{"compound": "amorphous SiO2 with Si-bound CH3 groups at an areal density of 4.1 nm⁻²", "system": "reaction BuSH → SBu* + H* (by S-H scission, opening one of the surface's Si-O bonds; BuSH = butanethiol), surface cell area 1.45 nm²", "method": "HSE06-D3(BJ)//r²SCAN+rVV10", "remark": "not checked against measurements; may include the release of crowding strain; one patch of a glass that a learned potential made; the slab may have a lower form", "ΔE_rxn (separated reactants → adsorbed products) [eV]": -0.38}
{"compound": "decomposition of surface-bound cyclo[C(C(CH2)2)CCHC(CH3)CHCH] to adsorbed cyclo[C(C(CH)(CH2))CCHC(CH3)CHCH] and adsorbed H over Ru(10-15)", "method": "RPBE//rev-vdW-DF2", "remark": "not checked against measurements", "reaction energy for separately adsorbed reactants and products [eV]": -0.39}